tetragonal ZrTa₅Nb₄ (P4/mmm, tetragonal), (101) slab, 9.7 Å thick film by PBEsol -> DOS within ~0.2 eV of EF 1.102 states/eV per atom
trigonal Mn₂Ga₂Ge (P3̄m1, trigonal), (101̄0) slab, 7.1 Å thick film by HSE06 -> DOS within ~0.2 eV of EF 0.261 states/eV per atom, spin polarization near the Fermi level -1.85 %, largest single-site spin moment (m_max) 3.914 μ_B